First-principles data

La4Rh2Zn5 [P2/m]
functional: DFT-r2SCAN
imaginary part of the interband dielectric function at 3 eV: 10
imaginary part of the interband dielectric function at 5 eV: 6.9